First-principles data

With r2SCAN+D3(BJ), we obtain for a 2D sheet of 2H-SnS₂ [P3̄m1] (1 layer thick) an electron affinity χ of 5.16 eV. In experiments on SnS2 (P-3m1), the electron affinity is 4.16 eV (single crystal, 300 K, slight surface contamination, possible band bending, XPS and IPES).